Simulation summary

formula, case, functional, remark, result
Si dangling-bond defect of the N_2O≡Si type near the interface of Si4O5N2 on Si(001), "4.1 Å into the amorphous Si4O5N2 from interface 1, total charge 0, reaction: Si-H → bare Si + H on a nearby anion", HSE, one path at one site in one model; an end point may not be fully relaxed; the path dips below its start; not checked against measurements, reaction energy (final less initial state) 0.34 eV
otherwise H-passivated (110) surface of Si, "band of the Ge-Si stretch of SiH2 bonded to Cl and Ge (mixed with the motion of the slab's own bonds; one mode per cell) at the reacting site before the step SiH2Cl* → SiH* + HCl(g) (at two bonded surface atoms (Ge-SiH2Cl and Ge-H)), in-plane cell area of 1.3 nm²", rev-vdW-DF2, -, mean length of the stretching bonds 2.405 Å